First-principles data

formula & symmetry & system & theory & result \\
\hline
Nb & #229 & S_Nb at the 1/2⟨111⟩ screw dislocation, Burgers vector b = 1/2⟨111⟩, ξ = ⟨111⟩, linear defect density of 1 per 8.5 Å & DFT-PBEsol & bulk value of the shortest S bond length 2.50 Å; net charge on the sulfur atom from Löwdin population analysis, in the bulk -0.10 e \\
SiC & #186 & C-site S at the C-core Frank partial dislocation of vacancy character, 4H polytype, b = 1/4[0001], line direction ⟨11-20⟩, fault plane (0001), lowest-energy core found, one defect every 12.3 Å along the line & DFT (r2SCAN) & shortest bond length of S at the dislocation core in the +1 charge state 1.82 Å; Löwdin charge on S at the dislocation core in charge state +1 0.20 e; Hirshfeld magnetic moment of S at the dislocation core in charge state +1 0.03 μB; distance of the lowest-energy site from the dislocation core centre, charge state +1 1.6 Å; excess Voronoi volume of its most stable site in the clean dislocation core, for charge state +1 -0.4 % \\
Al & #225 & Al-site S impurity at the 60° dislocation (b = 1/2⟨110⟩), 1/2⟨110⟩(111) slip system, dislocation line along ⟨110⟩, one defect every 8.5 Å along the dislocation & DFT-PBEsol & nearest-neighbor distance of S at the dislocation core 2.39 Å; Löwdin charge on S at the dislocation core -0.13 e; core-centre distance of the minimum-energy site 2.6 Å; Voronoi excess volume of its most favourable core site before segregation 6.3 % \\